DFT results

Mg2SnGeO6 in R3, +1.6% uniaxial strain along [1-100], other dimensions held by MACE-MPA-0 (machine-learned potential) → ΔE vs. the undeformed cell 2.530 meV atom⁻¹, uniaxial stress (tension positive) 4.595 GPa
monoclinic CoPdSi2 in P2_1/m by optB88-vdW (remark: doubtful: the k-mesh, or the interpolation on it, may be too coarse) → density of states N(E) averaged over approximately EF ± 0.2 eV 0.318 states/eV per atom